tetragonal LaRh2PtB [No. 123], N_i^{×}, 30 atoms per supercell, pure elements as reference
functional: SG4
remark: doubtful: it includes the strain energy of another functional's geometry
E_f: 1.09 eV